DFT results

r2SCAN predicts that KSbO₂ (No. 15) has a mean Bader basin volume (K) of 19.8 Å³, a mean Bader basin volume (Sb) of 22.9 Å³ and a mean Bader basin volume (O) of 16.3 Å³.

r2SCAN+U+rVV10 gives KFeAuI5 (C2/c) a field gradient Vzz (K) of 1.03 ×10²¹ V/m², a field gradient's asymmetry (K) of 0.20, a quadrupole coupling size (K) of 1.50 MHz, a highest NQR line (K) of 0.754 MHz, a field gradient Vzz (Fe) of 2.05 ×10²¹ V/m² and a field gradient's asymmetry (Fe) of 0.10.

r2SCAN predicts that christelite (Cu₂Zn₃(SO₄)₂(OH)₆·4H₂O) has an elastic constant (C11) of 91.4 GPa, an elastic constant (C12) of 35.7 GPa, an elastic constant (C13) of 18.4 GPa, an elastic constant (C22) of 85.0 GPa, an elastic constant (C23) of 29.7 GPa and an elastic constant (C33) of 61.5 GPa.

r2SCAN predicts that YTiCo₂ (No. 123) has a formation energy of -0.2 eV/atom.